| Compound | System | Method | Remark | Result |
|---|---|---|---|---|
| reaction MoCp(CO)2(NO)* + H* → Mo(CO)2(NO)* + CpH* on Mo(110) precovered with 11.4 H per nm² | slab area 1.75 × 10⁻¹⁴ cm² per cell | harmonic transition-state theory on optB88-vdW//rev-vdW-DF2 | the same calculation in rev-vdW-DF2 missed its lab check on clean surfaces' barriers; an adsorbed state may be short-lived; only an estimate, as no saddle converged; may be too fast, as any rise to the separated fragments isn't counted | log10 of the forward rate constant in s⁻¹ (200 °C, per site at unit coverages) -38.4; log10 of the forward rate constant in s⁻¹ (300 °C, per site at unit coverages) -28.9; log10 of the forward rate constant in s⁻¹ (400 °C, per site at unit coverages) -22.3 |
| the reaction cyclo[C(CH3)(NCH3)N(CH3)Si]* → SiN(C(CH3)(NCH3))(CH3)* on Ru(10-11) | - | harmonic transition-state theory on optB88-vdW//rev-vdW-DF2 | the same calculation in rev-vdW-DF2 missed its lab check on barriers; a pose with a barely broken bond is lower; DFT didn't follow the whole path | log10 of the forward rate constant in s⁻¹ (200 °C) 6.5; log10 of the forward rate constant in s⁻¹ (300 °C) 7.6; log10 of the forward rate constant in s⁻¹ (400 °C) 8.3 |
| the reaction AlI* + H* → Al* + HI* on Al-terminated Al3Ta(110) | - | harmonic transition-state theory on optB88-vdW//rev-vdW-DF2 | the same calculation in rev-vdW-DF2 missed its lab check on barriers; the surface itself rearranges; probably too high; only an estimate, as no saddle converged | log10 of the forward rate constant in s⁻¹ (200 °C, per site at unit coverages) 2.3; log10 of the forward rate constant in s⁻¹ (300 °C, per site at unit coverages) 4.5; log10 of the forward rate constant in s⁻¹ (400 °C, per site at unit coverages) 6.1 |
| surface reaction MoOCl(a) → MoO(a) + Cl(a) on the Si termination of hexagonal MoSi2(10-11) | - | harmonic transition-state theory on RPBE//rev-vdW-DF2 | - | log10 of the forward rate constant in s⁻¹ (200 °C) 3.8; log10 of the forward rate constant in s⁻¹ (300 °C) 5.4; log10 of the forward rate constant in s⁻¹ (400 °C) 6.5; log10 of the backward rate constant in s⁻¹ (300 °C, per site at unit coverages) 8.2 |
| the reaction CH2CHCH* + O* → CH2CHC* + OH* on Rh(111) | - | harmonic transition-state theory on RPBE//rev-vdW-DF2 | - | log10 of the forward rate constant in s⁻¹ (200 °C, per site at unit coverages) 0.5; log10 of the forward rate constant in s⁻¹ (300 °C, per site at unit coverages) 2.7; log10 of the forward rate constant in s⁻¹ (400 °C, per site at unit coverages) 4.3; log10 of the backward rate constant in s⁻¹ (300 °C, per site at unit coverages) 3.6 |
| the reaction Ir(MeCp)(cod)* + O* → Ir(cyclo[CCH2CH2CHCHCH2CH2CH])(MeCp)* + OH* on Ir(111) | cod: 1,5-cyclooctadiene | harmonic transition-state theory on r2SCAN+rVV10//rev-vdW-DF2 | the same calculation in rev-vdW-DF2 missed its lab check on barriers; a lower path, on which other bonds change too, may exist | log10 of the forward rate constant in s⁻¹ (200 °C, per site at unit coverages) 2.1; log10 of the forward rate constant in s⁻¹ (300 °C, per site at unit coverages) 4.1; log10 of the forward rate constant in s⁻¹ (400 °C, per site at unit coverages) 5.5; log10 of the backward rate constant in s⁻¹ (300 °C, per site at unit coverages) -17.9 |
| surface reaction CoH(PF3)4* + H* ⟶ Co(PF3)4* + H2* on the Co/Si-terminated CoSi(100) slab | - | harmonic transition-state theory on rev-vdW-DF2 | this method missed its lab check on barriers | log10 of the forward rate constant in s⁻¹ (200 °C, per site at unit coverages) 9.9; log10 of the forward rate constant in s⁻¹ (300 °C, per site at unit coverages) 10.6; log10 of the forward rate constant in s⁻¹ (400 °C, per site at unit coverages) 11.0; log10 of the backward rate constant in s⁻¹ (300 °C, per site at unit coverages) 8.5 |
| reaction AlH2(acac)* → AlH(acac)* + H* on Al/Rh-terminated RhAl(110) | acac: acetylacetonate | harmonic transition-state theory on rev-vdW-DF2 | this method missed its lab check on barriers | log10 of the forward rate constant in s⁻¹ (200 °C) 13.0; log10 of the forward rate constant in s⁻¹ (300 °C) 13.1; log10 of the forward rate constant in s⁻¹ (400 °C) 13.1; log10 of the backward rate constant in s⁻¹ (300 °C, per site at unit coverages) 12.6; log10 of the reaction probability per collision from the gas (300 °C) 0.0 |
| surface reaction Mo(NH3)F6(ads) → Mo(NH2)(HF)F5(ads) on Mo/N-terminated β-Mo2N(001) | - | harmonic transition-state theory on optB88-vdW//rev-vdW-DF2 | the same calculation in rev-vdW-DF2 missed its lab check on barriers; the program warned about an electronic state; only an estimate, as no saddle converged | log10 of the forward rate constant in s⁻¹ (200 °C) -3.9; log10 of the forward rate constant in s⁻¹ (300 °C) -0.8; log10 of the forward rate constant in s⁻¹ (400 °C) 1.4; log10 of the backward rate constant in s⁻¹ (300 °C) 6.6 |
| scission of chain-like *C6 into *CCCC and *C2 on the Al/Sc-terminated (111) facet of Al3Sc | chain-C6: a chain of bare carbon atoms | harmonic transition-state theory on optB88-vdW//rev-vdW-DF2 | the same calculation in rev-vdW-DF2 missed its lab check on barriers | log10 of the forward rate constant in s⁻¹ (200 °C) 0.7; log10 of the forward rate constant in s⁻¹ (300 °C) 2.9; log10 of the forward rate constant in s⁻¹ (400 °C) 4.4 |
| CH3NHC* → CH3NC* + H* on Ni(111) | - | harmonic transition-state theory on optB88-vdW//rev-vdW-DF2 | the same calculation in rev-vdW-DF2 missed its lab check on barriers | log10 of the forward rate constant in s⁻¹ (200 °C) 0.1; log10 of the forward rate constant in s⁻¹ (300 °C) 2.3; log10 of the forward rate constant in s⁻¹ (400 °C) 3.8; log10 of the backward rate constant in s⁻¹ (300 °C, per site at unit coverages) 1.0 |
| the reaction C2H6* → C2H5* + H* on Ru/Si-terminated CsCl-type RuSi(110) | - | harmonic transition-state theory on RPBE//rev-vdW-DF2 | the reactant is unbound in this method, so this means little | log10 of the forward rate constant in s⁻¹ (200 °C) -0.8; log10 of the forward rate constant in s⁻¹ (300 °C) 1.3; log10 of the forward rate constant in s⁻¹ (400 °C) 2.9 |
| the reaction CH3CH(CH3)OH* → CH3CH(CH3)O* + H* on Si-terminated C49-TiSi2(021) (axes a < c < b) | - | harmonic transition-state theory on RPBE//rev-vdW-DF2 | - | log10 of the forward rate constant in s⁻¹ (200 °C) 5.8; log10 of the forward rate constant in s⁻¹ (300 °C) 6.9; log10 of the forward rate constant in s⁻¹ (400 °C) 7.7; log10 of the backward rate constant in s⁻¹ (300 °C, per site at unit coverages) -2.1; log10 of the reaction probability per collision from the gas (300 °C) -9.7 |